Calculated properties

According to HISS, Cu2NiAsS4 (1 0 0) [I-42m, tetragonal] (5.2 Å thick film) has a WF of 5.58 eV.

According to HSE12, a sheet of AuHS [Aem2] (2 layers) has an electron affinity χ of 2.37 eV.

According to r²SCAN, W-site Bi in monoclinic WP2 (sublattice concentration 1/12) has an electronic DOS in a window of about ±0.4 eV centered on the Fermi energy of 0.334 states/eV per atom.

At the HSE level, BaSnF6 (0 0 1) [Fm-3m, cubic] (9.1 Å thick film) shows a calculated band gap of 7.73 eV.

At the GGA-PBEsol level, Ta2SnO6 [C2/m] shows a lowest q = 0 optical phonon frequency ν_opt (minus sign if imaginary) of -75.41 cm-1.

According to SCAN+rVV10, the (11-20) surface of KNaCu2Te2 [P-3m1] (11.0 Å film) has a calculated minimum direct energy gap of 1.441 eV.

According to GGA-PBEsol, the neutral C interstitial in Ni3Zn4 [P63/m, hexagonal] (cell size N_atoms = 28) has an electronic DOS in a window of about ±0.4 eV centered on the Fermi energy of 0.480 states/eV per atom.

At the GGA-PBEsol level, a neutral Se-site vacancy (next to 2 Ti and 1 V) in a sheet of TiV2Se6 (relative to the pure elements, supercell of 27 atoms) shows a ΔE_f of 2.10 eV.